Calculated properties

According to DFT (PBE), the (1 0 0) face of Zr2Si (dizirconium silicide) (space group I4/mcm) (thickness t = 13.1 Å) (remark: doubtful: it includes the strain energy of another functional's geometry) has a surface energy σ of 2.43 J/m2.

Measurements on bulk SiO2 (amorphous) find a band gap of 8.9 eV (approximate). At the DFT (r2SCAN) level, the (110) surface of SiO2 (space group C2221) (4.3 Å film) shows a calculated energy gap of 6.44 eV.

Experiment gives Au (Fm-3m) a mean surface energy of 1.35 J/m². At the MACE-MPA-0 (machine-learned potential) level, the (001) surface of Au (space group I4/mmm) (8.6 Å film) shows a surface energy σ of 1.07 J/m2.

At the DFT (PBE) level, Sn substituting for Sb in Sb (space group C2/m) (under -1% of biaxial strain in the (10-10) plane, 6.25% Sn) shows a unit-cell parameter a of 7.590 Å, a unit-cell edge length b of 4.335 Å, a c-axis lattice parameter of 4.557 Å, a ⟨d⟩ from the doped site to its 3 NNs of 2.969 Å and a relative change in volume per atom of -0.718 %.

At the DFT (PBEsol) level, AgLiH4N2 (space group Fdd2) shows a mean atomic volume of 12.4 Å³/atom.

At the DFT (PBEsol) level, the (10-10) face of HfZrC2 (space group R-3m) (thickness t = 4.7 Å) shows a surface energy σ of 4.24 J/m2.

According to DFT (PBEsol), a neutral Y interstitial (Y_i) in LaYO3 (lanthanum yttrium oxide) (space group P2/m) (pure-element reservoirs, 30-atom supercell) has a formation energy of 4.99 eV.

According to WC, Sc on the Lu site (Sc_Lu) in LuYO3 (space group P3m1) (1 of 6 replaced) (remark: doubtful: it includes the strain energy of another functional's geometry) has a substitution energy E_sub of 0.55 eV.

At the DFT (LDA) level, the (110) surface of ZrAlC2 (space group P4/mmm) (11.4 Å film) shows a density of states N(E) averaged over approximately E_F ± 0.2 eV of 0.601 states/eV per atom.

According to HSE06@PBE, the (11-20) surface of CsNaCl2 (space group R-3m) (8.9 Å film) has an E_vac − E_VBM of 6.90 eV.

According to DFT (PBEsol), Co3Al4 (space group C2/m) has a unit-cell parameter a of 11.06 Å, a unit-cell edge length b of 3.865 Å, a c-axis lattice parameter of 4.784 Å, a mass per unit volume of 4.909 g/cm^3, a mean distance to the closest neighbouring atom of 2.375 Å and a β angle of the conventional unit cell of 109.7 °.

At the DFT (PBEsol) level, a neutral Si vacancy (V_Si) in CaPd2Si2 (space group I4/mmm) (periodic cell with 25 atoms) shows an average outward movement of the atoms coordinating the defect site of 0.058 Å and a largest atomic shift in the host crystal of 0.123 Å.

At the PBE0@PBE level, the (1 0 0) face of BAlN2 (space group Pmn21) (thickness t = 9.9 Å) shows a calculated E_g^dir of 4.782 eV.

According to DFT (PBE), the (11-20) face of GaAlSb2 (space group P3m1) (thickness t = 11.0 Å) has a calculated energy gap of 0.93 eV.

At the SevenNet-l3i5 (machine-learned potential) level, InGaSe2 (space group P2/m) shows a bulk modulus of 43 GPa.

Measurements on Ga0.75Al0.25As (alloy, F-43m) find a band gap of 1.81 eV (film, 300 K, direct, reflectivity). At the DFT (PBE) level, the (0 1 0) face of Ga3AlAs4 (space group Cm) (thickness t = 10.2 Å) shows a calculated E_g^dir of 0.978 eV.

At the PBE+U level, the (0001) face of InCu3O2 (space group R-3m) (thickness t = 13.0 Å) shows an electron affinity of 3.73 eV.

At the DFT (r2SCAN) level, a neutral Sn vacancy in Au5Sn (space group R32) (24-atom cell) shows a density of states N(E) averaged over approximately E_F ± 0.4 eV of 0.294 states/eV per atom.

According to revPBE, the (0 0 1) face of tetragonal rutile tin dioxide (thickness t = 6.4 Å) (remark: doubtful: it includes the strain energy of another functional's geometry) has a surface energy σ of 1.43 J/m2.

According to DFT (LDA), an atomically thin sheet of Bi3SbSe6 has a calculated energy gap of 0.67 eV.

At the DFT (LDA) level, a neutral N interstitial (N_i) in Hf2ZrCN2 (space group P3m1) (periodic cell with 24 atoms) shows a density of states N(E) averaged over approximately E_F ± 0.4 eV of 0.231 states/eV per atom.

At the HSE06@PBE level, Cd2MgSeTe2 (space group P3m1) shows a calculated E_g^dir of 1.153 eV.

At the DFT (PBEsol) level, the (1 0 0) face of HgZn2S2Se (space group Imm2) (thickness t = 5.9 Å) shows a mean distance to the closest neighbouring atom of 2.334 Å, a separation of the film's two opposite outermost atomic planes of 4.622 Å and a separation of the closest pair of atoms of 2.253 Å.

At the rev-vdW-DF2 level, an atomically thin sheet of 1T-chromium ditelluride (4 layers thick) shows a mean distance to the closest neighbouring atom of 2.684 Å, an out-of-plane distance between the outermost atoms of 21.48 Å and a mean layer spacing of 6.104 Å.